First-principles data

Q: What does r²SCAN+rVV10 give for TiO₂:La,W (rutile, 2 La_Ti + 1 W_Ti in 16 f.u.) (lowest arrangement found, stress-free, space group P1) (remark: not checked against measurements; the rutile cell is partly reconstructed; the rutile cell can't hold a distortion that may lower it)?
A: The maximum O displacement from the ideal position is 0.61 Å.

Q: What does r²SCAN+rVV10 give for TiO₂:P,Li (rutile, 3 P_Ti + 1 Li_Ti in 16 f.u.) (lowest arrangement found, stress-free, space group P1) (remark: not checked against measurements; the rutile cell can't hold a distortion that may lower it)?
A: The maximum O displacement from the ideal position is 0.98 Å.

Q: What does r²SCAN+rVV10 give for a coherent, periodic (110) multilayer of perovskite-phase SrTiO₃ and SrHfO₃ (3 and 1 cation planes in turn, stress-free, space group P21) (remark: not checked against measurements)?
A: The maximum O displacement from the ideal position is 0.40 Å.

Q: What does r²SCAN+rVV10 give for TiO₂:Ga,Mo (rutile, 2 Ga_Ti + 1 Mo_Ti in 16 f.u.) (lowest arrangement found, stress-free, space group Cm) (remark: not checked against measurements)?
A: The maximum O displacement from the ideal position is 0.07 Å.